First-principles data

## Hf$_5$Zr$_2$C$_3$N$_4$ (Cm), Se replacing N ($\mathrm{Se_{N}}$) (site 3 of 4), 1 in 12
r2SCAN+D3(BJ) results
average DOS within approximately ±0.4 eV of the Fermi level: 0.242 states/eV per atom

## HfZrTi2Te8 (C2/m)
rev-vdW-DF2 results
remark: doubtful
average DOS within approximately ±0.4 eV of the Fermi level: 0.442 states/eV per atom

## Sc$_3$FeSi$_3$ (C2/m)
r2SCAN+SOC results
average DOS within approximately ±0.4 eV of the Fermi level: 0.590 states/eV per atom

## Ti3Pt2Si3 (Cmcm)
HSEsol results
average DOS within approximately ±0.4 eV of the Fermi level: 0.405 states/eV per atom

## gold (Fm-3m)
DFT (LDA) results
average DOS within approximately ±0.4 eV of the Fermi level: 0.292 states/eV per atom

## Ba8Bi5Se (I-4)
optB88-vdW results
average DOS within approximately ±0.4 eV of the Fermi level: 0.653 states/eV per atom

## LaY$_2$AlC (P2/m), Ba replacing La ($\mathrm{Ba_{La}}$), 1 in 6
WC results
average DOS within approximately ±0.4 eV of the Fermi level: 0.667 states/eV per atom

## Mg$_2$VO$_4$ (Fd-3m)
r2SCAN+SOC results
average DOS within approximately ±0.4 eV of the Fermi level: 0.365 states/eV per atom
highest spin moment of any atom: 1.012 Bohr magnetons
magnitude of the largest atomic orbital magnetic moment: 0.018 Bohr magnetons

## La$_2$Pd$_4$Ga$_3$Al (C222)
DFT-PBEsol results
average DOS within approximately ±0.4 eV of the Fermi level: 0.661 states/eV per atom

## La8SnSb3Te4 (R-3m), neutral La vacancy (next to 3 Sb and 3 Te), 32-atom cell
MS1 results
average DOS within approximately ±0.4 eV of the Fermi level: 0.284 states/eV per atom

## LaY$_3$As$_4$ (Cmmm), neutral antisite Y on the La sublattice ($\mathrm{Y_{La}}$), 32-atom cell
DFT (LDA) results
average DOS within approximately ±0.4 eV of the Fermi level: 0.129 states/eV per atom

## Hf$_5$C$_4$N (C2/m), Mo replacing Hf ($\mathrm{Mo_{Hf}}$) (site 1 of 3), 1 in 15
DFT (LDA) results
average DOS within approximately ±0.4 eV of the Fermi level: 0.211 states/eV per atom